{"compound": "SrTiO3 (perovskite, 8 f.u. cell, 5 Hf in place of Ti)", "system": "stress-free P1 structure, one SQS configuration, axes of the pseudocubic cell with a ≤ b ≤ c", "method": "r²SCAN+rVV10", "remark": "not checked against measurements; omits the quantum motion that keeps real SrTiO3 non-polar; includes local shifts around the defects", "average polar displacement of Ti along a [Å]": 0.077, "average polar displacement of Ti along b [Å]": 0.075, "mean Ti polar displacement along the c axis [Å]": 0.005}
{"compound": "SrTiO3 perovskite with 2 Na on Sr sites and 1 oxygen vacancy per 4 f.u.", "system": "lowest-energy configuration found, zero stress, space group Cm, pseudocubic axes with a ≤ b ≤ c", "method": "LDA", "remark": "not checked against measurements; omits the quantum motion that keeps real SrTiO3 non-polar; includes local shifts around the defects", "average polar displacement of Ti along a [Å]": 0.000, "average polar displacement of Ti along b [Å]": 0.144, "mean Ti polar displacement along the c axis [Å]": 0.103, "ionic polarisation using formal charges [μC/cm2]": 23.9}
{"compound": "(La + Ta)-doped rutile TiO2 (16-f.u. cell, Ti sites substituted with 1 La and 1 Ta)", "system": "lowest-energy config. found, stress = 0, SG P1, ideal rutile axes, a ≤ b", "method": "PBEsol", "remark": "not checked against measurements; the rutile cell is partly reconstructed; the rutile cell can't hold a distortion that may lower it; undoped rutile TiO2 comes out much too soft; includes local shifts around the defects", "average polar displacement of Ti along a [Å]": 0.097, "average polar displacement of Ti along b [Å]": 0.067, "mean Ti polar displacement along the c axis [Å]": 0.028}
{"compound": "rutile-type TiO2 with 2 substitutional Al on the Ti sublattice and 1 vacancy on the O sublattice per 8-formula-unit cell", "system": "most energetically favorable configuration examined, (110) film with +2% biaxial misfit strain, symmetry Cm, ideal rutile parent-cell axes a ≤ b", "method": "PBEsol", "remark": "not checked against measurements; undoped rutile TiO2 comes out much too soft; includes local shifts around the defects", "average polar displacement of Ti along a [Å]": 0.025, "average polar displacement of Ti along b [Å]": 0.025, "mean Ti polar displacement along the c axis [Å]": 0.111}
{"compound": "rutile-type TiO2 with 2 substitutional Al on the Ti sublattice and 1 vacancy on the O sublattice per 8-formula-unit cell", "system": "lowest-energy config. found, (110) film strained to match RuO2, s.g. Cm, ideal rutile axes a ≤ b", "method": "r²SCAN+rVV10", "remark": "not checked against measurements; undoped rutile TiO2 comes out much too soft; includes local shifts around the defects", "average polar displacement of Ti along a [Å]": 0.035, "average polar displacement of Ti along b [Å]": 0.035, "mean Ti polar displacement along the c axis [Å]": 0.107}
{"compound": "rutile polymorph of TiO2", "system": "(110) film clamped to the lattice of RhO2, space group Cmm2, the ideal rutile cell's axes a ≤ b", "method": "LDA", "remark": "not checked against measurements; undoped rutile TiO2 comes out much too soft", "average polar displacement of Ti along a [Å]": 0.000, "average polar displacement of Ti along b [Å]": 0.000, "mean Ti polar displacement along the c axis [Å]": 0.119}
{"compound": "8-formula-unit anatase TiO2 cell containing 1 La_Ti and 1 Cl_O", "system": "lowest in energy of the configurations sampled, Cm structure relaxed to zero stress, undistorted anatase axes a ≤ b", "method": "r²SCAN+rVV10", "remark": "not checked against measurements; the anatase cell is partly reconstructed; its symmetry isn't settled; includes local shifts around the defects", "average polar displacement of Ti along a [Å]": 0.000, "average polar displacement of Ti along b [Å]": 0.125, "mean Ti polar displacement along the c axis [Å]": 0.081, "ionic polarisation using formal charges [μC/cm2]": 24.5}
{"compound": "rutile TiO2 with 2 Si for Ti in 8 formula units", "system": "one quasi-random cell, stress-free, space group Cm, the ideal rutile cell's axes a ≤ b", "method": "r²SCAN+rVV10", "remark": "not checked against measurements; undoped rutile TiO2 comes out much too soft; includes local shifts around the defects", "average polar displacement of Ti along a [Å]": 0.014, "average polar displacement of Ti along b [Å]": 0.014, "mean Ti polar displacement along the c axis [Å]": 0.007}
{"compound": "La-doped anatase TiO2 with 2 La substituting for Ti and 1 oxygen vacancy per 24 formula units", "system": "lowest-energy config. found, stress = 0, s.g. Pmm2, ideal-anatase axes a ≤ b", "method": "PBEsol", "remark": "not checked against measurements; the anatase cell is partly reconstructed; an anion lies between two sites, so this means little; includes local shifts around the defects", "average polar displacement of Ti along a [Å]": 0.000, "average polar displacement of Ti along b [Å]": 0.000, "mean Ti polar displacement along the c axis [Å]": 0.023}
{"compound": "Ti- and O-deficient BaTiO3 perovskite (1 V_Ti and 2 V_O in 8 formula units)", "system": "lowest-energy configuration found, zero stress, space group Cm, pseudocubic axes with a ≤ b ≤ c", "method": "LDA", "remark": "not checked against measurements; includes local shifts around the defects", "average polar displacement of Ti along a [Å]": 0.046, "average polar displacement of Ti along b [Å]": 0.046, "mean Ti polar displacement along the c axis [Å]": 0.053}
{"compound": "anatase TiO2 with 1 Ba for Ti and 2 Ta for Ti in 8 formula units", "system": "lowest arrangement found, stress-free, space group P2, the ideal anatase cell's axes a ≤ b", "method": "PBEsol", "remark": "not checked against measurements; includes local shifts around the defects", "average polar displacement of Ti along a [Å]": 0.014, "average polar displacement of Ti along b [Å]": 0.014, "mean Ti polar displacement along the c axis [Å]": 0.000, "ionic polarisation using formal charges [μC/cm2]": 5.6}
{"compound": "rutile TiO2 with 1 Bi for Ti and 1 Ta for Ti in 8 formula units", "system": "lowest arrangement found, stress-free, space group Cm, the ideal rutile cell's axes a ≤ b", "method": "r²SCAN+rVV10", "remark": "not checked against measurements; undoped rutile TiO2 comes out much too soft; includes local shifts around the defects", "average polar displacement of Ti along a [Å]": 0.092, "average polar displacement of Ti along b [Å]": 0.092, "mean Ti polar displacement along the c axis [Å]": 0.047}
{"compound": "rutile TiO2 with 2 La for Ti and 1 O vacancy in 8 formula units", "system": "lowest arrangement found, (110) film clamped to the lattice of SnO2, space group P1, the ideal rutile cell's axes a ≤ b", "method": "LDA", "remark": "not checked against measurements; the rutile cell is probably only metastable; the rutile cell is partly reconstructed; functionals disagree on how polar it is; for one orientation of the dopants; undoped rutile TiO2 comes out much too soft; includes local shifts around the defects", "average polar displacement of Ti along a [Å]": 0.025, "average polar displacement of Ti along b [Å]": 0.004, "mean Ti polar displacement along the c axis [Å]": 0.065, "ionic polarisation using formal charges [μC/cm2]": 11.6}
{"compound": "rutile TiO2 supercell (8 formula units) with 2 Ge substituting for Ti", "system": "single Imm2 quasirandom structure, fully optimized at zero pressure, rutile prototype axes, a ≤ b", "method": "LDA", "remark": "not checked against measurements; functionals disagree on whether it's polar; undoped rutile TiO2 comes out much too soft; includes local shifts around the defects", "average polar displacement of Ti along a [Å]": 0.000, "average polar displacement of Ti along b [Å]": 0.000, "mean Ti polar displacement along the c axis [Å]": 0.002, "ionic polarisation using formal charges [μC/cm2]": 0.1}
{"compound": "SrTiO3 (perovskite, 4 f.u. cell, 3 Ba in place of Sr)", "system": "lowest arrangement found, (001) film clamped to the lattice of SrVO3, space group P4mm, pseudocubic axes a ≤ b", "method": "r²SCAN+rVV10", "remark": "not checked against measurements; functionals give different forms of the perovskite cell; for one orientation of the dopants; omits the quantum motion that keeps real SrTiO3 non-polar; includes local shifts around the defects", "average polar displacement of Ti along a [Å]": 0.000, "average polar displacement of Ti along b [Å]": 0.000, "mean Ti polar displacement along the c axis [Å]": 0.280}
{"compound": "perovskite SrTiO3 with 1 Zn for Ti and 2 La for Sr in 4 formula units", "system": "lowest arrangement found, stress-free, space group P1, pseudocubic axes a ≤ b ≤ c", "method": "PBEsol", "remark": "not checked against measurements; omits the quantum motion that keeps real SrTiO3 non-polar; includes local shifts around the defects", "average polar displacement of Ti along a [Å]": 0.010, "average polar displacement of Ti along b [Å]": 0.073, "mean Ti polar displacement along the c axis [Å]": 0.037}
{"compound": "rutile-type TiO2 with 1 substitutional Mg on the Ti sublattice and 1 vacancy on the O sublattice per 8-formula-unit cell", "system": "lowest-energy ordering identified, epitaxial (001) film strained biaxially by +2%, P1, parent rutile axes with a ≤ b", "method": "PBEsol", "remark": "not checked against measurements; functionals disagree on whether it's polar; undoped rutile TiO2 comes out much too soft; includes local shifts around the defects", "average polar displacement of Ti along a [Å]": 0.014, "average polar displacement of Ti along b [Å]": 0.006, "mean Ti polar displacement along the c axis [Å]": 0.086}
{"compound": "(Sr, Ta) co-doped anatase TiO2 (1 Sr_Ti + 2 Ta_Ti in 16 f.u.)", "system": "lowest-energy configuration found, zero stress, space group C2, axes of the ideal anatase cell with a ≤ b", "method": "r²SCAN+rVV10", "remark": "not checked against measurements; includes local shifts around the defects", "average polar displacement of Ti along a [Å]": 0.002, "average polar displacement of Ti along b [Å]": 0.002, "mean Ti polar displacement along the c axis [Å]": 0.000, "ionic polarisation using formal charges [μC/cm2]": 1.8}
{"compound": "rutile-type TiO2 with 2 substitutional Ga on the Ti sublattice and 1 vacancy on the O sublattice per 8-formula-unit cell", "system": "lowest-energy configuration found, (110) film epitaxially strained to IrO2, space group P1, axes of the ideal rutile cell with a ≤ b", "method": "LDA", "remark": "not checked against measurements; for one orientation of the dopants; undoped rutile TiO2 comes out much too soft; includes local shifts around the defects", "average polar displacement of Ti along a [Å]": 0.111, "average polar displacement of Ti along b [Å]": 0.047, "mean Ti polar displacement along the c axis [Å]": 0.086}
{"compound": "SrTiO3-based perovskite alloy with 1 Sc on the Ti sublattice and 1 F on the O sublattice per 8 formula units", "system": "lowest-energy configuration found, zero stress, space group Cm, pseudocubic axes with a ≤ b ≤ c", "method": "PBEsol", "remark": "not checked against measurements; omits the quantum motion that keeps real SrTiO3 non-polar; includes local shifts around the defects", "average polar displacement of Ti along a [Å]": 0.031, "average polar displacement of Ti along b [Å]": 0.031, "mean Ti polar displacement along the c axis [Å]": 0.100}
{"compound": "anatase polymorph of TiO2 with 2 O-site vacancies and substitution of 4 Ti by Al per 12 formula units", "system": "P1, one SQS, σij = 0, ideal anatase frame with a ≤ b", "method": "r²SCAN+rVV10", "remark": "not checked against measurements; an anion lies between two sites, so this means little; includes local shifts around the defects", "average polar displacement of Ti along a [Å]": 0.000, "average polar displacement of Ti along b [Å]": 0.138, "mean Ti polar displacement along the c axis [Å]": 0.105, "ionic polarisation using formal charges [μC/cm2]": 24.1}
{"compound": "Ruddlesden-Popper Sr4Ti3O10 with 2 Al for Ti and 1 O vacancy in 2 formula units", "system": "lowest arrangement found, stress-free, space group Amm2, the ideal Ruddlesden-Popper cell's axes a ≤ b", "method": "r²SCAN+rVV10", "remark": "not checked against measurements; includes local shifts around the defects", "average polar displacement of Ti along a [Å]": 0.000, "average polar displacement of Ti along b [Å]": 0.000, "mean Ti polar displacement along the c axis [Å]": 0.033, "ionic polarisation using formal charges [μC/cm2]": 2.4}
{"compound": "B-doped anatase TiO2 with 2 B substituting for Ti and 1 oxygen vacancy per 8 formula units", "system": "lowest-energy configuration found, zero stress, space group P1, axes of the ideal anatase cell with a ≤ b", "method": "r²SCAN+rVV10", "remark": "not checked against measurements; the anatase cell is probably only metastable; includes local shifts around the defects", "average polar displacement of Ti along a [Å]": 0.070, "average polar displacement of Ti along b [Å]": 0.020, "mean Ti polar displacement along the c axis [Å]": 0.106, "ionic polarisation using formal charges [μC/cm2]": 30.8}
{"compound": "anatase TiO2 with 2 In for Ti and 1 W for Ti in 8 formula units", "system": "lowest arrangement found, stress-free, space group P1, the ideal anatase cell's axes a ≤ b", "method": "PBEsol", "remark": "not checked against measurements; includes local shifts around the defects", "average polar displacement of Ti along a [Å]": 0.033, "average polar displacement of Ti along b [Å]": 0.030, "mean Ti polar displacement along the c axis [Å]": 0.016}
{"compound": "(100)-oriented TiO2/ZrO2 superlattice in the rutile structure", "system": "3/3 cation-layer stacking, stress-free, P2 symmetry, ideal rutile axes", "method": "r²SCAN+rVV10", "remark": "not checked against measurements; undoped rutile TiO2 comes out much too soft", "average polar displacement of Ti along a [Å]": 0.000, "average polar displacement of Ti along b [Å]": 0.000, "mean Ti polar displacement along the c axis [Å]": 0.223}
{"compound": "SrTiO3 (perovskite, 8 f.u. cell, 7 Ba in place of Sr)", "system": "single SQS, zero stress, space group R3m, pseudocubic axes a ≤ b ≤ c", "method": "LDA", "remark": "not checked against measurements; omits the quantum motion that keeps real SrTiO3 non-polar; includes local shifts around the defects", "average polar displacement of Ti along a [Å]": 0.070, "average polar displacement of Ti along b [Å]": 0.070, "mean Ti polar displacement along the c axis [Å]": 0.070}
{"compound": "rutile TiO2 with 2 Ti replaced by Al and 2 interstitial lithium in a supercell of 8 formula units", "system": "lowest-energy config. found, stress = 0, SG C2, ideal rutile axes, a ≤ b", "method": "PBEsol", "remark": "not checked against measurements; undoped rutile TiO2 comes out much too soft; includes local shifts around the defects", "average polar displacement of Ti along a [Å]": 0.000, "average polar displacement of Ti along b [Å]": 0.000, "mean Ti polar displacement along the c axis [Å]": 0.020, "ionic polarisation using formal charges [μC/cm2]": 0.4}
{"compound": "rutile TiO2 with 1 Ti replaced by Sc and 1 interstitial hydrogen in a supercell of 16 formula units", "system": "lowest-energy config. found, stress = 0, SG P1, ideal rutile axes, a ≤ b", "method": "PBEsol", "remark": "not checked against measurements; the rutile cell can't hold a distortion that may lower it; functionals disagree on how polar it is; undoped rutile TiO2 comes out much too soft; includes local shifts around the defects", "average polar displacement of Ti along a [Å]": 0.019, "average polar displacement of Ti along b [Å]": 0.010, "mean Ti polar displacement along the c axis [Å]": 0.034}
{"compound": "rutile TiO2 supercell (8 formula units) with 4 Zr substituting for Ti", "system": "disorder modeled by one unstressed quasirandom cell, P1 space group, ideal rutile frame with b ≥ a", "method": "PBEsol", "remark": "not checked against measurements; undoped rutile TiO2 comes out much too soft; includes local shifts around the defects", "average polar displacement of Ti along a [Å]": 0.018, "average polar displacement of Ti along b [Å]": 0.067, "mean Ti polar displacement along the c axis [Å]": 0.032}
{"compound": "rutile-type TiO2 with 2 substitutional Ga on the Ti sublattice and 1 vacancy on the O sublattice per 8-formula-unit cell", "system": "lowest-energy config. found, stress = 0, SG P1, ideal rutile axes, a ≤ b", "method": "r²SCAN+rVV10", "remark": "not checked against measurements; functionals disagree on whether it's polar; undoped rutile TiO2 comes out much too soft; includes local shifts around the defects", "average polar displacement of Ti along a [Å]": 0.061, "average polar displacement of Ti along b [Å]": 0.058, "mean Ti polar displacement along the c axis [Å]": 0.068}
{"compound": "perovskite phase of SrTiO3", "system": "(001) film clamped to the lattice of SrMoO3, space group Ima2, pseudocubic axes a ≤ b", "method": "r²SCAN+rVV10", "remark": "not checked against measurements; omits the quantum motion that keeps real SrTiO3 non-polar", "average polar displacement of Ti along a [Å]": 0.104, "average polar displacement of Ti along b [Å]": 0.104, "mean Ti polar displacement along the c axis [Å]": 0.000}
{"compound": "8-formula-unit anatase TiO2 cell containing 2 In_Ti and 2 Cl_O", "system": "lowest in energy of the configurations sampled, Cm structure relaxed to zero stress, undistorted anatase axes a ≤ b", "method": "PBEsol", "remark": "not checked against measurements; the anatase cell is probably only metastable; includes local shifts around the defects", "average polar displacement of Ti along a [Å]": 0.000, "average polar displacement of Ti along b [Å]": 0.256, "mean Ti polar displacement along the c axis [Å]": 0.026, "ionic polarisation using formal charges [μC/cm2]": 28.5}